Calculated properties

* gas-phase dissociative electron attachment e⁻ + BCl2(NEtMe) → BCl2⁻ + NEtMe: B2GP-PLYP-D3(BJ)//ωB97X-D3(BJ) (remark: not checked against measurements) thermochemical threshold energy at 0 K 4.09 eV